compound  system  theory  remark  net number of Ru atoms deposited per unit area per cycle at 200 °C [atoms/nm²]
thermal ALD of Ru on Ru(0001) from Ru(dmpd)2, then O2  doses: 10 Pa for 2 s then 100 Pa for 10 s, with 5 s purges, dmpd: 2,4-dimethylpentadienyl  a mean-field microkinetic model on rev-vdW-DF2 (worse than guessing on published processes)  this model missed its lab check; the model has no sink for the precursor's carbon, so any that stays limits growth; no growth of Ru, with solid RuO2 favoured; that may be false, as this functional puts deposition too far uphill  0.064